First-principles data

Formula, Case, Method, Remark, Electron-impact TICS at 8 eV [Å²], Electron-impact TICS at 10 eV [Å²], Electron-impact TICS at 12 eV [Å²], Electron-impact TICS at 15 eV [Å²], Electron-impact TICS at 20 eV [Å²], Electron-impact TICS at 30 eV [Å²]
gaseous GaH(NMe3), name: hydrido(trimethylamine)gallium, binary-encounter-Bethe (BEB) theory on Hartree-Fock orbitals with an ωB97M-V threshold, not checked against measurements, 0.395, 1.23, 2.04, 3.30, 6.17, 10.4
gaseous RuCpMe(CO), name: carbonyl(cyclopentadienyl)(methyl)ruthenium, binary-encounter-Bethe (BEB) theory on Hartree-Fock orbitals with an ωB97M-V threshold, not checked against measurements; Hartree-Fock's electronic state may differ from DFT's, 0.0821, 0.606, 1.67, 3.61, 7.82, 14.4
gaseous In(OiPr)2, name: diisopropoxoindium, binary-encounter-Bethe (BEB) theory on Hartree-Fock orbitals with an ωB97M-V threshold, not checked against measurements, 0.0200, 0.256, 0.688, 2.26, 6.79, 13.8
gaseous Zr(MeCp)(OMe), name: methoxo(methylcyclopentadienyl)zirconium, binary-encounter-Bethe (BEB) theory on Hartree-Fock orbitals with an ωB97M-V threshold, not checked against measurements; Hartree-Fock's electronic state may differ from DFT's, 0.957, 2.12, 3.54, 5.79, 10.3, 16.9